DFT results

## reaction of SiHCl2F with HF to form SiCl2F2 and H2 in the gas phase
r2SCAN-D4//ωB97X-D3(BJ) results
remark: the same calculation in ωB97M-V missed its lab check on activation energies
enthalpy of the singlet transition state relative to the separated reactants at 298 K: 110.8 kJ/mol

## reaction of SiHI2N(CH3)2 with HI to form SiI3N(CH3)2 and H2 in the gas phase
r2SCAN-D4//ωB97X-D3(BJ) results
remark: the same calculation in ωB97M-V missed its lab check on activation energies
enthalpy of the singlet transition state relative to the separated reactants at 298 K: 125.2 kJ/mol